Calculated properties

[HISS] H_O (one H on an O site) in amorphous In-Sn-Zn oxide with In:Sn:Zn = 1:1:1, EF = CBM, chemical-potential references ½O₂, ½H₂ (remark: a learned potential made the glass; not checked against measurements): standard deviation over sites of the formation energy (charge +1) = 0.32 eV